We ran PET-MAD-S 1.6 (machine-learned potential) on GeSb2Zr6 [P-62m] (ordered P-62m structure with 42% unlike-atom pairs) (remark: doubtful: a label or description may not fit the structure that was computed) and found that its energy relative to the P-62m order with 50% unlike pairs is 77.20 meV/atom.

We ran DFT (PBEsol) on Hf6GeAs2 [P3] and found that its energy relative to the P-62m order with 50% unlike pairs is 0.082 meV/atom.